First-principles data

Q: What does r²SCAN give for the (112̄0) facet of trigonal SrLaAg₂Ge₂ (space group P3̄m1) (4.5 Å thick)?
A: The surface energy per unit area is 1.0 J/m2.

Task: estimate the GGA-PBEsol result for the (101) surface of Ru4FeIr4 (space group I4/mmm) (13.6 Å film).
Answer: surface energy per unit area 3.5 J/m2

Task: estimate the HSE result for the (1 1 0) facet of orthorhombic La₂OSe₂ (space group Cmc2₁) (16.1 Å thick) (remark: doubtful: it includes the strain energy of another functional's geometry).
Answer: surface energy per unit area 0.9 J/m2

Q: What does r²SCAN give for the (101̄0) facet of hexagonal Hf₃Ir₂RhAl₃ (space group P6̄2m) (18.6 Å thick)?
A: The surface energy per unit area is 2.4 J/m2.

Task: estimate the r2SCAN+SOC result for the (1 1 0) facet of tetragonal Hf₃TaRh₂ (space group P4/mmm) (9.2 Å thick) (remark: doubtful: it includes the strain energy of another functional's geometry).
Answer: surface energy per unit area 2.0 J/m2

Q: What does r2SCAN+SOC give for the (1 1 0) facet of tetragonal Ta₂Mo₃ (space group P4/mmm) (6.7 Å thick) (remark: doubtful: it includes the strain energy of another functional's geometry)?
A: The surface energy per unit area is 3.1 J/m2.

Q: What does r2SCAN+rVV10 give for the (100) surface of Ni3Al2 (space group Fdd2) (6.3 Å film) (remark: doubtful: the cells may differ in a second way, such as a distortion that only some of them made, so their differences needn't come from the stated change)?
A: The surface energy per unit area is 2.3 J/m2.

Q: What does LDA give for the (1 0 0) facet of orthorhombic Ca₂Cu₂Ga (space group Immm) (8.5 Å thick)?
A: The surface energy per unit area is 1.3 J/m2.